With transition-state theory on rev-vdW-DF2//r2SCAN+rVV10 (no better than guessing on published processes), we obtain for the initial uptake of RuO4 after the inhibitor hexafluoroacetylacetone (enol) (100 Pa; a layer with a one-molecule gap in each cell wherever it stays) on Ru(0001) (bare) versus SiOCH, represented by methylated amorphous SiO2 with 2.8 Si–CH3 and 1.4 OH per nm² (precursor at 10 Pa) (remark: this method missed its lab check on sticking probabilities; first steps on ideal surfaces, not a film's selectivity; one patch of a glass that a learned potential made; the slab may have a lower form; this approach missed its lab check on selectivity; uptake on Ru(0001) may be too high; uptake on SiOCH may be too low) a base-10 logarithm of the uptake rate on Ru(0001) relative to SiOCH at 150 °C of 13.8, a base-10 logarithm of the uptake rate on Ru(0001) relative to SiOCH at 250 °C of 11.9 and a base-10 logarithm of the uptake rate on Ru(0001) relative to SiOCH at 350 °C of 10.6.